Computed values

Within DFT (r2SCAN), WTiSiC3 (P3m1) is found to have a formation enthalpy of 0.02 eV/atom.
Within DFT (r2SCAN), TiTa4NbGe3 (R3) is found to have a formation enthalpy of 0.01 eV/atom.
Within SevenNet-0 (machine-learned potential), LiMgPdSn-type CrFeCoGe is found to have a formation enthalpy of -0.15 eV/atom.
Within MS1, Ca$_2$ScBiO$_6$ (P2$_1$/c) (remark: doubtful: it includes the strain energy of another functional's geometry) is found to have a formation enthalpy of -2.55 eV/atom.
Within PET-OMAD-S+D3(BJ) (machine-learned potential), Ag$_2$SnS$_2$Te (Cmc2$_1$) is found to have a formation enthalpy of -0.16 eV/atom.
An atomically thin sheet of LiCN$_4$H$_2$O (P-1) (1-layer) was studied in rVV10, where its formation enthalpy equals -0.41 eV/atom.
Hf$_4$SiC$_2$ (Cmcm) was studied in PET-MAD-S 1.6 (machine-learned potential), where its formation enthalpy equals -0.95 eV/atom.
BiScTe3 (R3m) was studied in DFT (LDA), where its formation enthalpy equals -0.35 eV/atom.
Os$_3$O$_6$Br$_5$Cl (Fmm2) was studied in MACE-MPA-0 (machine-learned potential) (remark: doubtful: it includes the strain energy of another functional's geometry), where its formation enthalpy equals -0.87 eV/atom.
Within DFT (r2SCAN), Zr$_3$NO (R-3) is found to have a formation enthalpy of -1.96 eV/atom.
Within DFT (PBEsol), K$_2$SnBr$_4$ (C2/m) is found to have a formation enthalpy of -1.44 eV/atom.
Within DFT (PBEsol), Ti5SiO12 (P1) (remark: doubtful) is found to have a formation enthalpy of -3.01 eV/atom.